DFT results

monoclinic β polymorph of Ga2O3 (C2/m) with Ga-site Ta doping (site fraction 4.17%, dopant density 1.6×10²¹/cm³), r2SCAN cell dimensions of the dopant-free crystal, periodic neutral dopants on 6-coordinate sites with O ligands, spin-orbit effects excluded by LAK on r2SCAN geometries (remark: not checked against measurements) -> mean energy of the lowest majority-spin Ta d level in the conduction band (above the valence band edge) 3.41 eV, bottom of the lowest majority-spin Ta d level in the conduction band (above the valence band edge) 3.31 eV, top of the lowest majority-spin Ta d level in the conduction band (above the valence band edge) 3.46 eV, occupation of the lowest majority-spin Ta d state in the CB 100 %, share on Ta of the lowest majority-spin Ta d level in the conduction band 77 %